When a Mg-for-Ga substitution in hexagonal GaN (charge 0, spin 1/2, about C1 symmetry, nucleus: Mg with 4 N at 2.03 to 2.05 Å, part of the defect, 2.05 Å from the atom with the most spin) is calculated with DD-PBE0 on HSE06 geometries (remark: may not be the lowest state of this charge; the cell is far too small for this state), the ²⁵Mg quadrupolar coupling constant CQ is -1.26 MHz and the spin-up minus spin-down electron count in the atom's Voronoi cell is 0.001 electrons.
We ran r2SCAN+rVV10 on the reaction Ru(C6H6)(chd) → Ru(C6H6)* + chd (with further changes of bonds; Ru(C6H6)(chd) = (benzene)(1,3-cyclohexadiene)ruthenium) on methylated amorphous SiO2 (a model of SiOCH), with 2.8 Si-CH3 and 1.4 OH per nm² (1.45 nm² cell) (remark: one patch of a glass that a learned potential made; other bonds change too; the slab may have a lower form) and found that its partial charge of the reacting O atom at the transition state from Bader analysis is -1.42 e and its partial charge of the reacting Ru atom at the transition state from Bader analysis is 0.70 e.
We ran r2SCAN on r2SCAN+rVV10 geometries on a surface W atom (bonded to 10 W, and to C and Ru of the adsorbate; 0.1 Å above the adsorbate-free surface's top heavy atom) beside reacted tricarbonyl(1,3-cyclohexadiene)ruthenium (split into C8H8O2Ru (on W) and CO (on W)) on pristine W(110) (areal coverage of 0.88 per square nanometer) (remark: other products may be lower) and found that its ground-state Bader charge of W is 0.41 e and its q_Bader(W) with the core hole (hole charge included) is -0.20 e.
When O-vacancy defect near the interface of an amorphous HfO2 film on amorphous Al2O3 (5.0 Å into the amorphous Al2O3 from interface 1, total charge +2, reaction: H in the O vacancy + H on a nearby anion → the vacancy + H2) is calculated with DFT (r2SCAN) (remark: one path at one site in one model; only H's modes are counted, with one too many at the saddle; not checked against measurements), the ΔZPE of the forward barrier for H is -0.056 eV, the forward-barrier shift from zero-point motion with deuterium is -0.039 eV, the zero-point shift of the backward barrier, protium is -0.073 eV, the ZPE(transition state) − ZPE(final state) for deuterium is -0.052 eV, the reaction-energy shift from zero-point motion for ¹H is 0.017 eV and the zero-point energy correction to the reaction energy, with deuterium is 0.012 eV.
When substitutional N neighboring the O interstitial in Si-I (most stable geometry for each charge state) is calculated with hybrid DFT (HSE06), the formation energy relative to the unstrained crystal at -1.5% hydrostatic volume strain, charge +1, Fermi energy at the valence band edge is -146 meV, the formation energy relative to the unstrained crystal at +1.5% hydrostatic volume strain, charge +1, Fermi energy at the valence band edge is 139 meV, the strain-induced change in formation energy of the defect in charge state +1 with the Fermi level at the valence band maximum, most favourable orientation, (001) biaxial strain of -2% is -178 meV, the strain-induced change in formation energy of the defect in charge state +1 with the Fermi level at the valence band maximum, most favourable orientation, (001) biaxial strain of +2% is 370 meV, the change in defect formation energy at -1% strain under uniaxial stress along [110] for charge state +1, most favorable orientation, Fermi level at the VBM is -34 meV and the change in defect formation energy at +1% strain under uniaxial stress along [110] for charge state +1, most favorable orientation, Fermi level at the VBM is 50 meV.
We ran RPBE on rescaled r2SCAN geometries on Rh (Fm-3m) and found that its bulk N(EF) is 1.38 states/(eV atom).
We ran TASK on r2SCAN geometries on 3C-SiC:Sb (F-43m, [Sb] = 1.5×10²¹ cm⁻³, 3.12% of C sites) (neutral dopants on a regular lattice, r2SCAN cell of the dopant-free crystal, SOC off) (remark: not checked against measurements) and found that its mean energy of the Sb p level in the valence band (above the valence band edge) is -0.36 eV, its bottom of the Sb p level in the valence band (above the valence band edge) is -0.82 eV, its top of the Sb p level in the valence band (above the valence band edge) is -0.03 eV, its filling of the Sb p level in the valence band is 100 % and its share on Sb of the Sb p level in the valence band is 30 %.
We ran transition-state theory on rev-vdW-DF2//r2SCAN+rVV10 on the reaction GeH4 → GeH3* + H* (with the H going to the surface's O) on amorphous Al2O3 surface with an OH density of 7.2 nm⁻² (1.11 nm² surface unit cell, gas-phase pressure of 10 Pa) (remark: this method missed its lab check on sticking probabilities; includes a surface proton's move; one patch of a glass that a learned potential made; the slab has a lower form; with estimated vibrations) and found that its log10(k/s⁻¹) from the adsorbed state at 250 °C is -0.3.
When the etch step (*Ge)2(*GeH)GeF + HF(g) + H2O(g) → (*Ge)2GeF2 + *GeH2 + H2O(g) (HF breaking the Ge-Ge dimer bond, with H2O as the proton's relay) on Ge(100)-2×1 with the dangling bond of every dimer atom saturated by one H (A_cell = 1.28 nm²) is calculated with RPBE//r2SCAN+rVV10 (remark: r2SCAN+rVV10 missed its lab check on barriers), the ΔE‡ relative to the adsorbed reactants is 1.53 eV, the transition-state energy relative to the separated reactants is 1.13 eV and the ΔE‡_rev (adsorbed products → TS) is 1.29 eV.
We ran rev-vdW-DF2 on SiCl3N(C(CH3)(NCH(CH3)2))(CH(CH3)2) adsorbed on Si-terminated NiSi2(111) (remark: a lower, chelated state may have been missed) and found that its zero-point energy change on adsorption (ΔZPE) is -0.01 eV, its net atoms-in-molecules (AIM) charge of the adsorbate is -0.08 e, its adsorption-induced work function shift Δφ for a surface area of 1.54 nm² per adsorbate is -0.12 eV and its upper end of the adsorbate's harmonic vibrational spectrum is 3065 cm⁻¹.
When the W interstitial in ferroelectric NbLiO3 (R3c, no. 161) (using elemental reference phases for the atomic chemical potentials) is calculated with hybrid DFT (HSE06) (remark: a lower state may be missing; the guest may have taken a host atom's site; a hybrid suits this metal reservoir poorly; not checked against measurements), the charge-state +5 formation energy (EF at the VB maximum) is -15.65 eV, the charge-state +3 formation energy (EF at the VB maximum) is -8.20 eV and the charge-state +2 formation energy (EF at the VB maximum) is -4.25 eV.
When the reaction Ru(EtCp)(dmpd)* + O* → Ru(dmpd)* + cyclo[C(CH2CH3)(O)CHCHCHCH]* on Ru(0001) (dmpd: 2,4-dimethylpentadienyl) is calculated with r2SCAN+rVV10//rev-vdW-DF2 (remark: this method puts whole depositions too far uphill; an adsorbed state has a lower form, perhaps behind a barrier), the ΔE_rxn (species adsorbed separately) is -1.08 eV.
When wz-GaN:Zn,Zr with 16.7% Zn and 16.7% Zr as percentages of all cation sites ((0001) film, -2% epitaxial strain, one Ga32Zn8Zr8N48 SQS supercell) is calculated with DFT-PBEsol (remark: not checked against measurements), the square of the thickness-mode electromechanical coupling factor kt is 3.6 %.
When tetrakis(ethylmethylamido)hafnium adsorbed on clean TiN (100) facet (in-plane cell area 1.16 nm²) is calculated with r2SCAN+rVV10 (remark: crowded by its periodic images), the dipole moment change per cell upon adsorption (positive end outward = positive) is 0.27 e Å, the ΔΦ is -0.46 eV, the ZPVE contribution to the adsorption energy is 0.13 eV and the entropy of adsorption in the harmonic approximation at 250 °C and 1 bar is -323 J/(mol K).
When an ordered monolayer of the sulfonic acid C12H26O3S (R-SO3H → RSO3* + ½ H2, R = dodecyl) on pristine Mo(110) (4.09 × 10¹⁴ molecules/cm², 2 per cell) is calculated with r2SCAN+rVV10 on rev-vdW-DF2 geometries (remark: not checked against measurements), the ΔE_rxn per molecule (vs uncoated surface + gas, negative if favourable) is -3.66 eV and the WF of the uncoated surface is 4.77 eV.
We ran transition-state theory with Eckart tunneling on PW6B95-D3(BJ)//ωB97X-D3(BJ) on the gas-phase ligand exchange Ni(CH2CHCH2)Cp + Si2H6 → NiHCp + CH2CHCH2SiH2SiH3 (remark: not checked against measurements; part of the path wasn't followed, so the barrier may be higher; needs a change of spin, so may be far slower) and found that its log10 k_HPL (singlet pathway, T = 100 °C, k in cm³/molecule/s) is -28.0, its log10 k_HPL (singlet pathway, T = 200 °C, k in cm³/molecule/s) is -25.1, its log10 k_HPL (singlet pathway, T = 300 °C, k in cm³/molecule/s) is -23.2 and its log10 k_HPL (singlet pathway, T = 400 °C, k in cm³/molecule/s) is -21.8.
When gaseous ZnF(acac)⁻ (doublet, anion of: (acetylacetonato)fluorozinc) is calculated with ωB97X-D3(BJ), the Zn–F separation is 1.835 Å, the Zn(center)–O(ligand) distance is 1.891 Å, the smallest fluorine–zinc–oxygen angle is 126 °, the θ_max(F–Zn–O) is 127 ° and the O–Zn–O valence angle is 107 °.
When gaseous In(NEtMe)3⁻ (doublet, anion of: tris(ethylmethylamido)indium) is calculated with ωB97X-D3(BJ), the Hirshfeld charge of the indium atom is 0.33 e, the least positive Hirshfeld charge on one ethylmethylamido ligand is -0.46 e, the most positive Hirshfeld charge on one ethylmethylamido ligand is -0.44 e, the integrated spin density on the In atom (Hirshfeld partitioning) is 0.62, the lowest Hirshfeld spin population on one ethylmethylamido ligand is 0.10 and the highest Hirshfeld spin population on one ethylmethylamido ligand is 0.15.
We ran r2SCAN on r2SCAN+rVV10 geometries on an O atom (bonded to Ru, and to Hf of the surface; one of 2 alike) of intact adsorbed RuO4 on hydroxylated monoclinic HfO2(-111), with 2.3 terminal OH and 2.3 bridging OH per nm² (coverage 0.76 per nm²) (remark: less sure, as electrons probably drifted into a level that the hole pulls down) and found that its q_Bader(O) with the core hole (hole charge included) is -0.60 e and its extra electrons in the adsorbate's Bader volumes with the core hole relative to the ground state (overestimate of charge transfer) is 0.48.
We ran HSE06 on r2SCAN geometries on a Zn atom (bonded to 4 O; 2.18 Å from the defect) at interstitial H (charge +1; as a hydroxyl; nearest metals Zn at 2.2 Å, Ga at 2.5 Å, In at 2.6 Å, In at 2.9 Å and In at 2.9 Å) in amorphous multicomponent oxide with In, Ga and Zn cations in a mole ratio of 3:1:2 (remark: such values missed their lab check; a learned potential made the glass) and found that its ⁶⁷Zn quadrupolar coupling constant C_Q is -17.5 MHz.
When one Kr atom in Si3N4 in the amorphous state (at rest in the deepest energy well of a single cell, centered 2.33 Å from the closest atom of the undisturbed matrix, with a closest contact of 2.60 Å between Kr and N) is calculated with r2SCAN+rVV10 (remark: a learned potential made the glass), the Bader topological charge of Kr is -0.01 e, the largest atomic displacement u_max (glass atoms only) is 0.27 Å and the glass deformation energy E_def is 0.53 eV.
We ran HSE06 on r2SCAN+rVV10 geometries on a rutile TiO2/GeO2 (001) superlattice (alternating 2 and 2 cation planes, zero stress) (remark: not checked against measurements) and found that its relative energy vs. 0.5 rutile TiO2 + 0.5 rutile GeO2 is 124.7 meV per formula unit.
When a Ga atom (bonded to 4 O; 3.95 Å from the defect) at interstitial H (charge -1; as a hydroxyl; nearest metals Zn at 2.6 Å, In at 2.6 Å, In at 2.7 Å, Ga at 3.0 Å and Ga at 3.1 Å) in amorphous multicomponent oxide with In, Ga and Zn cations in a mole ratio of 1:3:2 is calculated with DFT (r2SCAN) (remark: such values missed their lab check; a learned potential made the glass; metals trap two of the electrons, and in HSE06 such forms are almost never as stable as charge +1), the ⁷¹Ga quadrupole coupling constant (C_Q) is -23.6 MHz and the electric-field-gradient (EFG) asymmetry η is 0.41.
We ran ωB97M-V//ωB97X-D3(BJ) on the gas-phase dissociative ionization e⁻ + Al(CH2tBu)Cl2 → Al(CH2tBu)Cl + Cl⁺ + 2 e⁻ (remark: not checked against measurements) and found that its thermochemical threshold at 0 K is 18.16 eV.